Computed values

| formula | case | theory | remark | ΔE_coads, both molecules before reaction, negative if bound [eV] | ΔE_rxn (separated reactants → separated products) [eV] | energy of the adsorbed products relative to the separated reactants, prior to desorption [eV] | energy of desorption of both gaseous products [eV] |
|---|---|---|---|---|---|---|---|
| (101) face of α-cristobalite (SiO2) bearing 4.9 single silanols (≡Si–OH) per square nanometre | reaction O-H* + SiMe3(NHSiMe3) + H2O → O-SiMe3* + SiMe3(NH2) + H2O (first ligand exchange), simulation cell of area 1.63 nm² | HSE06-D3(BJ)//r²SCAN+rVV10 with a ωB97M-V cluster correction | not checked against measurements | -1.60 | -0.83 | -2.40 | 1.58 |